Crystal, Space group, Case, Theory, Remark, Result, lab value
Sc2InS, R-3m, -, "r²SCAN+rVV10, for the best-conducting or the mean polarisation", above a zero of ε1 at 4.11 eV that is too damped to count, lowest plasmon energy for the most conductive or the average polarisation 7.17 eV, -
R-Nb2O5, C2/m, -, r²SCANh, -, static k value 20.3, Nb2O5 (amorphous): static permittivity 40
Ba3Ta2O7, I4/mmm, -, r²SCAN, -, V/N 15.1 Å³/atom, -
Y3Ga3Si, Imm2, -, r²SCAN, -, elastic shear modulus 59 GPa; Young's modulus (Y) 142 GPa, -
Zr3Rh3In, Cmcm, -, isotropic Eliashberg theory in r²SCAN, -, superconducting transition temperature from isotropic Eliashberg theory 0.5 K, -
Bi24B2O39, P1, -, r²SCANh, -, calculated direct gap Eg^dir 3.55 eV; calculated fundamental gap including spin–orbit effects 3.15 eV; ρ 8.99 g/cm^3; E_hull (compound itself excluded from the hull) 35 meV per atom, -
Ca2Pt2In, C2/c, -, r²SCAN, -, enthalpy of formation -0.99 eV per atom, -
Hf5Bi4, I4/m, -, r²SCAN, -, calculated bandgap 0.00 eV, -
ZnSnAsP, I212121, -, DD-RSH-CAM with spin-orbit coupling, -, calculated bandgap 1.22 eV, -
Mn7C3, Pnma, -, r²SCAN, -, TDDFT absorption depth at 30.4 nm 23.3 nm; TDDFT absorption depth at 58.4 nm 6.9 nm; TD-DFT reflectivity R at λ = 30.4 nm 0.65 %; TD-DFT reflectivity R at λ = 58.4 nm 18.1 %, -
Lu2MoO6, C2/c, -, "r²SCANh, of the electrons alone, at long wavelengths", -, Δn 0.078; refractive index (RI) 2.072, -
ZnAlSbTe, R3m, -, r²SCAN, the doped crystal may be unstable, r2SCAN electron-phonon coupling constant λ at a doping of 0.1 electrons per atom 0.64; logarithmic average phonon frequency ω_log at a doping of 0.1 electrons per atom in r2SCAN 8.6 meV; anisotropic Tc at a doping of 0.1 electrons per atom (r2SCAN) 2.4 K; r2SCAN superconducting transition temperature at a doping of 0.1 electrons per atom 2.3 K, -
La3In5O12, Ia-3d, -, r²SCAN+rVV10, -, magnetic moment per atom 0.00 μ_B/atom, -
TiGe2O6, C2/c, -, r²SCANh, -, V/N 12.8 Å³/atom, -
Mg3Fe8Cd, R3m, (10-11) surface plane, r²SCAN, -, surface energy 1.57 J m⁻², -
Li2Pd3Au7, Fmmm, (110) surface plane, r²SCAN+rVV10, -, WF 4.89 eV, -
Sn4As3, R3m, -, r²SCAN+rVV10, -, "a-axis plasma frequency 3.86 eV; ωp,b 3.86 eV; c-axis plasma energy ħω_p 4.89 eV; maximum directional plasma frequency ωp,max 4.89 eV", -
KNaLaNbO5, P4/nmm, -, "HSE06, of the electrons alone, at long wavelengths", -, Δn 0.055; refractive index (RI) 1.794, -
CrB-type NbB, -, -, GGA-PBEsol, -, ρph(300 K) along the most conductive axis 7.70 micro-ohm cm; ratio of the resistivity along the least conductive direction to that along the most conductive 1.51; Ziman resistivity ρe-ph at T = 77 K 0.56 micro-ohm cm; temperature coefficient of resistivity (TCR) due to electron-phonon scattering at room temperature 0.458 % per K; Drude scattering time τ at room temperature 23.1 fs; DFT-PBEsol intraband plasma frequency 4.89 eV, -
ScFe2Si2, Pbcm, (011) surface plane, r²SCAN, -, WF 4.18 eV, -
Fe3Pd13, Amm2, (111) surface plane, r²SCAN, -, surface energy 1.55 J m⁻², -
GeSi7, P-43m, (311) surface plane, r²SCAN, -, surface energy 1.45 J m⁻², -
Sn4Sb3, R-3m, -, rev-vdW-DF2, -, V/N 29.8 Å³/atom, -
YSc2Te, Cmcm, -, r²SCAN+rVV10, -, incompressibility 68 GPa, -